Computed values

an O vacancy near the interface of SiO2 on Si0.75Ge0.25(001) strained to Si, 4.5 Å into the amorphous SiO2 from interface 2, at a site bonded to 2 Si, Fermi level at the VBM of Si0.75Ge0.25, against O2 molecules by HISS (remark: one site in one model; not checked against measurements) -> formation energy of the +1 charge state 8.16 eV, formation energy of the 0 charge state 6.24 eV
Ta((CH3)3CN)(HN(CH3)2)(N(CH3)2)N adsorbed on N-terminated ε-TaN(10-11) by r²SCAN+rVV10//rev-vdW-DF2 (remark: the same calculation in rev-vdW-DF2 missed its lab check) -> formation energy taking Ta(s), CH4(g), NH3(g) and H2(g) as the reference states 1.47 eV